{"compound": "Hf3N", "space_group": "R-3c", "method": "DFT (r2SCAN)", "D_calc [g/cm3]": 13.16, "energy above the convex hull of competing phases [meV per atom]": 23, "cohesive energy [eV per atom]": 7.00, "electronic density of states at the Fermi level N(EF) [per eV per atom]": 0.66}
{"compound": "K2MoF5", "space_group": "Pnma", "method": "r2SCAN+rVV10", "D_calc [g/cm3]": 3.53, "energy above the convex hull of competing phases [meV per atom]": 14, "cohesive energy [eV per atom]": 4.43}
{"compound": "Sr2IrNbO6", "space_group": "C2/m", "method": "DFT (r2SCAN)", "D_calc [g/cm3]": 7.32, "energy above the convex hull of competing phases [meV per atom]": 4, "cohesive energy [eV per atom]": 6.04}
{"compound": "CdZr(AsO4)2", "space_group": "C2/m", "method": "r2SCAN+rVV10", "D_calc [g/cm3]": 4.88, "energy above the convex hull of competing phases [meV per atom]": 59, "cohesive energy [eV per atom]": 5.01}
{"compound": "Mg3Nb6O11", "space_group": "P-3m1", "method": "DFT (r2SCAN)", "D_calc [g/cm3]": 5.66, "energy above the convex hull of competing phases [meV per atom]": -18, "cohesive energy [eV per atom]": 6.43}
{"compound": "TaPt3", "space_group": "P63/mmc", "method": "DFT (r2SCAN)", "D_calc [g/cm3]": 20.39, "cohesive energy [eV per atom]": 6.99, "electronic density of states at the Fermi level N(EF) [per eV per atom]": 0.45}
{"compound": "MnP-type tungsten phosphide", "space_group": "Pnma", "measured": "density = 12.06 g/cm³ (MnP type, direct density measurement)", "method": "DFT (r2SCAN)", "D_calc [g/cm3]": 12.27, "energy above the convex hull of competing phases [meV per atom]": 34, "cohesive energy [eV per atom]": 6.07, "electronic density of states at the Fermi level N(EF) [per eV per atom]": 0.37}
{"compound": "holmium tritelluride", "space_group": "Cmcm", "method": "r2SCAN+D3", "D_calc [g/cm3]": 7.71, "energy above the convex hull of competing phases [meV per atom]": -19, "electronic density of states at the Fermi level N(EF) [per eV per atom]": 0.19}
{"compound": "Nb3ZnN", "space_group": "Cmcm", "method": "DFT (r2SCAN)", "D_calc [g/cm3]": 8.24, "energy above the convex hull of competing phases [meV per atom]": 60, "cohesive energy [eV per atom]": 5.78, "electronic density of states at the Fermi level N(EF) [per eV per atom]": 0.44}
{"compound": "TiVGaC", "space_group": "P-3m1", "method": "DFT (r2SCAN)", "D_calc [g/cm3]": 5.91, "energy above the convex hull of competing phases [meV per atom]": 9, "cohesive energy [eV per atom]": 5.65, "electronic density of states at the Fermi level N(EF) [per eV per atom]": 0.34}
{"compound": "LiGdZn2Ge2", "space_group": "P63/mmc", "method": "DFT (r2SCAN)", "D_calc [g/cm3]": 6.83, "energy above the convex hull of competing phases [meV per atom]": 18, "cohesive energy [eV per atom]": 3.22, "electronic density of states at the Fermi level N(EF) [per eV per atom]": 0.19}
{"compound": "Cs2VSe3", "space_group": "Cmcm", "method": "r2SCAN+rVV10", "D_calc [g/cm3]": 4.56, "energy above the convex hull of competing phases [meV per atom]": 23, "cohesive energy [eV per atom]": 3.70}
{"compound": "CaCuIn3", "space_group": "Pnma", "method": "DFT (r2SCAN)", "D_calc [g/cm3]": 6.47, "energy above the convex hull of competing phases [meV per atom]": 43, "cohesive energy [eV per atom]": 2.97, "electronic density of states at the Fermi level N(EF) [per eV per atom]": 0.31}
{"compound": "rock-salt HfC", "space_group": "Fm-3m", "measured": "density = 12.7 g/cm³ (cubic), cohesive energy = 8.505 eV per atom (NaCl type)", "method": "DFT (r2SCAN)", "D_calc [g/cm3]": 12.66, "energy above the convex hull of competing phases [meV per atom]": -80, "cohesive energy [eV per atom]": 8.12, "electronic density of states at the Fermi level N(EF) [per eV per atom]": 0.11}
{"compound": "ZrTi7O16", "space_group": "Immm", "method": "r2SCANh", "D_calc [g/cm3]": 4.45, "energy above the convex hull of competing phases [meV per atom]": 35}
{"compound": "Al2AsSe", "space_group": "P4/mmm", "method": "DFT (r2SCAN)", "D_calc [g/cm3]": 4.56, "energy above the convex hull of competing phases [meV per atom]": 302, "cohesive energy [eV per atom]": 3.58, "electronic density of states at the Fermi level N(EF) [per eV per atom]": 0.20}
{"compound": "Zr2Fe3Ni4", "space_group": "C2/m", "method": "DFT (r2SCAN)", "D_calc [g/cm3]": 8.12, "energy above the convex hull of competing phases [meV per atom]": 57, "cohesive energy [eV per atom]": 5.14, "electronic density of states at the Fermi level N(EF) [per eV per atom]": 0.71}
{"compound": "In2SeS2", "space_group": "Cc", "method": "DFT (r2SCAN)", "D_calc [g/cm3]": 4.43, "energy above the convex hull of competing phases [meV per atom]": 34, "cohesive energy [eV per atom]": 3.35}
{"compound": "BaAgPb4", "space_group": "Cmcm", "method": "r2SCAN+rVV10", "D_calc [g/cm3]": 9.81, "cohesive energy [eV per atom]": 3.25, "electronic density of states at the Fermi level N(EF) [per eV per atom]": 0.44}
{"compound": "Ti7WAl24", "space_group": "P4/mmm", "method": "DFT (r2SCAN)", "D_calc [g/cm3]": 3.90, "energy above the convex hull of competing phases [meV per atom]": 1, "cohesive energy [eV per atom]": 4.38, "electronic density of states at the Fermi level N(EF) [per eV per atom]": 0.35}
{"compound": "triclinic nickel metavanadate", "method": "r2SCAN+U", "D_calc [g/cm3]": 4.36, "energy above the convex hull of competing phases [meV per atom]": 0}
{"compound": "ErBiO3", "space_group": "R3c", "method": "r2SCAN+rVV10", "D_calc [g/cm3]": 9.31, "energy above the convex hull of competing phases [meV per atom]": 40}
{"compound": "Sc32AuSb31", "space_group": "Im-3m", "method": "DFT (r2SCAN)", "D_calc [g/cm3]": 5.97, "energy above the convex hull of competing phases [meV per atom]": 439, "cohesive energy [eV per atom]": 3.97, "electronic density of states at the Fermi level N(EF) [per eV per atom]": 1.06}
{"compound": "Ba3Sn5", "space_group": "Cmcm", "method": "DFT (r2SCAN)", "D_calc [g/cm3]": 5.86, "energy above the convex hull of competing phases [meV per atom]": 11, "cohesive energy [eV per atom]": 3.52, "electronic density of states at the Fermi level N(EF) [per eV per atom]": 0.46}
{"compound": "Ca8In15SbO32", "space_group": "R-3m", "system": "spin-restricted", "method": "r2SCANh", "D_calc [g/cm3]": 5.56}
{"compound": "Sr24W7PO48", "space_group": "P-1", "method": "r2SCANh", "D_calc [g/cm3]": 6.22}
{"compound": "Ag3SF", "space_group": "R3", "method": "DFT (r2SCAN)", "D_calc [g/cm3]": 6.97, "cohesive energy [eV per atom]": 3.05}
{"compound": "V40Si24O", "space_group": "C2/m", "system": "spin-restricted", "method": "DFT (r2SCAN)", "D_calc [g/cm3]": 5.48, "cohesive energy [eV per atom]": 5.26, "electronic density of states at the Fermi level N(EF) [per eV per atom]": 0.533}
{"compound": "Au2(SeO3)2(SeO4)", "space_group": "Cmc21", "method": "r2SCAN+D4", "D_calc [g/cm3]": 5.95, "energy above the convex hull of competing phases [meV per atom]": 7}
{"compound": "YCu3Te3", "space_group": "R-3", "measured": "YCu3Te3 (trigonal, P-3): density = 6.3 g/cm³ (X-ray)", "method": "r2SCAN+rVV10", "D_calc [g/cm3]": 6.70, "energy above the convex hull of competing phases [meV per atom]": 45, "cohesive energy [eV per atom]": 4.05}
{"compound": "Cu2GeTeS2", "space_group": "Cc", "method": "r2SCAN+rVV10", "D_calc [g/cm3]": 5.26, "energy above the convex hull of competing phases [meV per atom]": 22, "cohesive energy [eV per atom]": 3.78}
{"compound": "Y2GaCrO6", "space_group": "P21/c", "method": "DFT (r2SCAN)", "D_calc [g/cm3]": 5.99, "energy above the convex hull of competing phases [meV per atom]": 18, "cohesive energy [eV per atom]": 6.26}